## cubic ordered Sr0.75Ca0.25O (Pm-3m)
PBEsol results
softest optical mode frequency at q = 0 (negative if unstable): 70.16 1/cm

## trigonal AlYN2 (P3m1)
PET-OMAD-S (machine-learned potential) results
softest optical mode frequency at q = 0 (negative if unstable): 158.0 1/cm
isotropic average of the lattice thermal conductivity tensor at 300 K: 17.99 W/m-K
phonon thermal conductivity κ_ph in the plane normal to c at 300 K: 19.29 W/m-K
lattice thermal conductivity in the c direction at 300 K: 15.40 W/m-K
directionally averaged lattice thermal conductivity at 300 K without isotope scattering: 18.00 W/m-K

## hexagonal AuLuO2 (P6_3/mmc)
PBEsol results
softest optical mode frequency at q = 0 (negative if unstable): 22.10 1/cm
average electronic part of the relative permittivity: 6.117
mean long-wavelength refractive index: 2.473

## rhombohedral IrCsTe2 (R-3m)
r²SCAN results
softest optical mode frequency at q = 0 (negative if unstable): 50.06 1/cm
average electronic part of the relative permittivity: 10.87
mean long-wavelength refractive index: 3.296